## trigonal Ce$_2$YO$_3$ (P$\bar{3}$m1), Hf$_{Y}$ defect, site fraction 1/4
DFT (PBEsol) results
remark: doubtful
density of states within about 0.4 eV of the Fermi energy: 1.283 states/eV per atom

## cubic Nb$_6$BiSb (Pm$\bar{3}$), V$_{Sb}^{×}$ defect, 32-atom host supercell
DFT (PBE) results
remark: doubtful
density of states within about 0.4 eV of the Fermi energy: 0.860 states/eV per atom

## orthorhombic Mn$_2$NiPd$_3$Ge$_3$ (Amm2)
r2SCAN meta-GGA results
density of states within about 0.4 eV of the Fermi energy: 0.416 states/eV per atom
spin polarisation near the Fermi level: -40.57 %
maximum local spin moment: 3.802 μ_B

## WIr3O8 (Cmmm), P substituting for O (site 1 of 3), 1 in 16
DFT (PBE) results
density of states within about 0.4 eV of the Fermi energy: 0.402 states/eV per atom

## Co3NiGeSi3 (Pm)
DFT (PBEsol) results
density of states within about 0.4 eV of the Fermi energy: 0.458 states/eV per atom

## RhCo3 (P-6m2)
LAK results
density of states within about 0.4 eV of the Fermi energy: 0.736 states/eV per atom
spin polarisation near the Fermi level: -58.15 %
maximum local spin moment: 1.983 μ_B

## B2 MgY (Pm-3m)
DFT-LDA results
density of states within about 0.4 eV of the Fermi energy: 1.049 states/eV per atom

## tetragonal IrRh$_4$Al$_5$ (P4/m)
r2SCAN meta-GGA results
remark: doubtful
density of states within about 0.4 eV of the Fermi energy: 0.258 states/eV per atom

## cubic Ta$_2$NbIr (Fm$\bar{3}$m), Pd$_{Ir}$ defect, doped with 25% palladium
r2SCAN meta-GGA results
density of states within about 0.4 eV of the Fermi energy: 0.592 states/eV per atom

## ZrTiPt2Si4 (Pm), Au substituting for Pt (site 1 of 2), 12.5% Au
r2SCAN meta-GGA results
density of states within about 0.4 eV of the Fermi energy: 0.389 states/eV per atom

## Sn4GeCSi10 (Pm)
SCAN results
density of states within about 0.4 eV of the Fermi energy: 0.057 states/eV per atom

## C54 titanium digermanide
DFT (PBE) results
density of states within about 0.4 eV of the Fermi energy: 0.373 states/eV per atom